First-principles data

Compound & Symmetry & Case & Theory & Remark & Lattice thermal conductivity κL of an individual 100 nm crystallite along the a axis [W/m-K] & Lattice contribution to the thermal conductivity along b within one grain of size 100 nm [W/m-K] & Lattice thermal conductivity κL of an individual 100 nm crystallite along the c axis [W/m-K] \\
\hline
Sr2BiScO6 & No. 14 & at 300 K & r²SCAN & - & 2.5 & 2.4 & 2.6 \\
gallium orthoniobate & No. 30 & at 300 K & r²SCAN & - & 4.6 & 4.1 & 2.7 \\
CaGa2P2 & No. 194 & at 600 K & r²SCAN & - & 3.7 & 3.7 & 2.9 \\
In2GeSe & No. 122 & at 600 K & r²SCAN+rVV10 & - & 1.7 & 1.7 & 1.7 \\
ScNbPd2Sn2 & No. 31 & at 600 K & r²SCAN & - & 3.5 & 2.9 & 3.4 \\
K3SbSeS3 & R3c & at 300 K & r²SCAN+rVV10 & - & 0.38 & 0.38 & 0.43 \\
SbO(AsO4) & No. 19 & at 300 K & r²SCAN & - & 5.7 & 2.3 & 3.0 \\
ZnGaAlSe4 & No. 82 & at 600 K & r²SCAN & - & 2.5 & 2.5 & 3.0 \\
ordered CrSe0.5S1.5 & No. 156 & at 600 K & r²SCAN+rVV10 & - & 17 & 17 & 0.33 \\
NiSeO3 & Pnma & at 600 K & r²SCAN+U & - & 2.8 & 3.3 & 3.1 \\
Bi2Ge2Te5 & R3m & at 300 K & r²SCAN+rVV10 & - & 1.6 & 1.6 & 0.23 \\
CaCoF6 & No. 148 & at 300 K & r²SCAN+U & - & 1.3 & 1.3 & 1.9 \\
orthorhombic barium digermanide & - & at 600 K & r²SCAN & - & 0.45 & 0.55 & 0.50 \\
strontium tantalum oxynitride & No. 9 & at 600 K & r²SCAN & - & 2.7 & 2.2 & 2.9 \\
defect chalcopyrite CdAl2S4 & I-4 & at 600 K & r²SCAN & - & 1.8 & 1.8 & 1.8 \\
Cu2HgO4 & No. 88 & at 600 K & r²SCAN & - & 2.0 & 2.0 & 2.9 \\
ordered Mg2Ge0.5Si0.5 & No. 166 & at 600 K & r²SCAN & - & 2.9 & 2.9 & 2.5 \\
magnesium manganese(III) oxide & No. 88 & at 600 K & r²SCAN+U & - & 5.1 & 5.1 & 6.0 \\
KHoBeF6 & No. 11 & at 300 K & r²SCAN & - & 1.1 & 1.5 & 0.89 \\
AgMg3(CO3)4 & No. 5 & at 600 K & r²SCAN & - & 1.9 & 1.8 & 2.2 \\
LaGaOSe2 & No. 29 & at 300 K & r²SCAN & - & 3.2 & 1.2 & 3.8 \\
Mg6Sn2Ge & No. 71 & at 300 K & r²SCAN & - & 3.8 & 3.4 & 3.1 \\
CuPS3 & P42/mnm & at 600 K & r²SCAN & - & 0.98 & 0.98 & 1.2 \\
CaNi2O4 & P2/c & at 300 K & r²SCAN+U & - & 4.6 & 6.7 & 4.0 \\
rutile NiF2 & P42/mnm & at 600 K & r²SCAN+U & - & 5.3 & 5.3 & 9.2 \\
PtAsS4 & No. 12 & at 300 K & r²SCAN+rVV10 & metallic, and in good metals electrons carry most of the heat; the lattice part leaves out scattering by electrons, so may be too high & 0.80 & 6.8 & 7.9 \\
strontium metavanadate & No. 62 & at 600 K & r²SCAN & - & 1.3 & 3.6 & 1.1 \\
Ag2MgMnO4 & No. 10 & at 300 K & r²SCAN+U & - & 12 & 21 & 13 \\
LiSr3Be3(BO3)3F4 & No. 160 & at 600 K & r²SCAN & - & 1.4 & 1.4 & 1.0 \\
La3NS3 & No. 62 & at 300 K & r²SCAN & - & 0.97 & 2.9 & 1.0 \\
Na3CoO2 & P42/mnm & at 300 K & r²SCAN & - & 1.8 & 1.8 & 2.0 \\
Cs2Sr2BiSb & No. 99 & at 300 K & r²SCAN+rVV10 & - & 0.82 & 0.82 & 0.43 \\